Calculated properties

[HSE06-D3(BJ)//r²SCAN+rVV10] α-cristobalite SiO2(101) with a single-silanol surface concentration of 4.9 × 10¹⁴ cm⁻², reaction Ge-O-H* + LaCp3 → Ge-O-La(C5H5)2* + CpH (next cycle's ligand exchange; following O-H* + GeCl4 → O-GeCl3* + HCl and then O-GeCl3* + H2O → O-GeCl2(OH)* + HCl and then O-GeCl2(OH)* + H2O → O-GeCl(OH)2* + HCl and then O-GeCl(OH)2* + H2O → O-Ge(OH)3* + HCl; the grafted Ge is bonded to one O of the surface), 1.63 nm² surface cell (remark: r2SCAN+rVV10 missed its lab check on barriers): energy barrier relative to the adsorbed reactants = 0.69 eV, ETS relative to the separated reactants = -0.80 eV, reverse barrier from the adsorbed products = 0.44 eV, effective barrier with desorption included (largest climb from any state to a later one along the reaction path) = 0.95 eV
[HSE06-D3(BJ)//r²SCAN+rVV10] Si0.5Ge0.5(100)-(2×1), with one Cl on each dimer atom, etch step (*Ge)2SiCl2 + H(g) → (*Ge)SiHCl2 + *Ge• (H• breaking the Si-Ge back bond, from the Si side; once the site has reacted with 1 Cl2), at a site with one Si that starts bonded to Cl at 2.03, Cl at 2.09, Ge at 2.37 and Ge at 2.43 Å, whose 2.43 Å bond breaks, 1.22 nm² cell (remark: this method missed its lab check on barriers; a lower path may exist; for an etchant aimed at that atom, though a free one may go elsewhere; includes the strain of a crowded layer; one random arrangement of the alloy; semilocal DFT tends to lower or remove radicals' barriers; the saddle may be that of another motion): activation barrier relative to the adsorbed reactants = 0.09 eV, barrier height relative to the separated reactants = 0.05 eV, reverse activation energy = 1.67 eV, overall energy barrier (largest rise from any state to a later one) = 0.09 eV
[r²SCAN+rVV10] Ge(001)-(2×1), bare except at the reaction site, reaction F* + H* → HF(g) (recombinative desorption) at the two atoms of one dimer (Ge-F and Ge-H), surface cell area 2.56 nm² (remark: this method missed its lab check on barriers): activation barrier = 1.69 eV, reverse barrier from the adsorbed products = 0.34 eV
[RPBE//r²SCAN+rVV10] amorphous Al2O3 with 7.2 F per nm², ligand transfer F* + SiCl(CH3)3 → Cl* + SiF(CH3)3, which hands Cl to a top Al atom (originally bonded to 2 O and 2 F), 1.11 nm² cell (remark: r2SCAN+rVV10 missed its lab check on barriers; one patch of a glass that a learned potential made; the barrier may be largely the molecule's release from another site; the surface is metastable, as it has a lower form): activation barrier relative to the adsorbed state = 1.10 eV, TS energy relative to separated reactants = 0.93 eV, reverse barrier from the adsorbed products = 0.67 eV
[rev-vdW-DF2//r²SCAN+rVV10] bare Ta(110) facet, reaction Mo(CO)6 → Mo(CO)5* + CO* (dissociative adsorption), surface cell area 1.23 nm² (remark: r2SCAN+rVV10 missed its lab check on barriers; a higher saddle may lie on the way; the saddle covers only a later part of the step; the saddle may be that of another motion): activation barrier relative to the adsorbed state = 1.79 eV, transition state energy with respect to the isolated reactants = -6.89 eV
[RPBE//r²SCAN+rVV10] NH2/NH-terminated β-Si3N4(0001) (6.0 NH2/nm², 6.0 NH/nm²), etch step (*N)2(*NH)SiH + H2O(g) → (*N)2SiH(OH)···*NH2 (H2O adding across the Si-N back bond (to *NH)), 1.50 nm² supercell (remark: r2SCAN+rVV10 missed its lab check on barriers): activation barrier relative to the adsorbed reactants = 1.88 eV
[rev-vdW-DF2//r²SCAN+rVV10] bare wurtzite ZnO(10-10), ligand transfer O* + SOF2 → O-SOF* + F*, which hands F to a top Zn atom (originally bonded to 3 O), 1.34 nm² cell (remark: not checked against measurements): activation barrier relative to the adsorbed state = 0.41 eV, TS energy relative to separated reactants = -0.36 eV, reverse activation energy = 1.50 eV
[r²SCAN+rVV10] Si(111) surface with each topmost Si atom bonded to one H atom, etch step (*Si)3Si• + C2F6(g) → (*Si)3SiF + CF3(CF2)(g) (the dangling bond taking F from C2F6), 1.15 nm² supercell (remark: this method missed its lab check on barriers; semilocal DFT tends to lower or remove radicals' barriers): activation barrier relative to the adsorbed reactants = 1.05 eV, barrier height relative to the separated reactants = 0.88 eV, reverse barrier from the adsorbed products = 1.61 eV, effective barrier (largest energy rise from an earlier to a later state along the pathway, including desorption) = 1.05 eV
[r²SCAN+rVV10] bare InN(10-10), reaction N2H4(g) → NH2* + NH2* (dissociative adsorption; NH2 goes to the N atom and NH2 to the In atom) at two bonded surface atoms (bare In and bare N), surface cell area 1.61 nm² (remark: this method missed its lab check on barriers; a higher saddle may lie on the way): activation barrier relative to the adsorbed state = 3.39 eV, transition state energy with respect to the isolated reactants = 1.47 eV, reverse activation energy = 3.66 eV
[RPBE//r²SCAN+rVV10] otherwise clean AlN(10-10), reaction H* + H* → H2(g) (recombinative desorption) at two top atoms that face each other across a trough (Al-H and N-H), 1.23 nm² cell (remark: r2SCAN+rVV10 missed its lab check on barriers): activation barrier = 1.11 eV, reverse barrier from the adsorbed products = 0.05 eV, overall reaction barrier, maximum energy rise from any state to a subsequent state, including product desorption = 1.11 eV
[ωB97M-V//r²SCAN+rVV10] amorphous InGaZnO4 with 6.9 OH per nm², reaction O-H* + O-GaEt2* → (O)2GaEt* + C2H6 (later ligand exchange; following O-H* + GaEt3 → O-GaEt2* + C2H6; the grafted Ga is bonded to two O of the surface), 1.16 nm² cell (remark: r2SCAN+rVV10 missed its lab check on barriers; a higher saddle may lie on the way; a lower path may exist; one patch of a glass that a learned potential made): activation barrier = 1.91 eV, reverse barrier from the adsorbed products = 0.96 eV
[r²SCAN on r²SCAN+rVV10 geometries] Al3O3N with an amorphous structure, reaction Al-O + NH3 → Al-NH2 + H-O of one molecule with one Al-O bond, single representative site, d(Al–O) = 1.98 Å, attacked Al coordination: 3 O + 2 N, leaving O coordination: 3 Al, ∠Al–O–Al = 88° and 123° to the breaking bond (remark: barely checked against measurements; a learned potential made the glass; other bonds change too; probably about 0.2 eV too low, to judge by coupled cluster on molecules; the search is unsure in glasses with a metal; next to no barrier is left with zero-point energy): reaction barrier measured from the molecule's most stable state beside the bond = 0.06 eV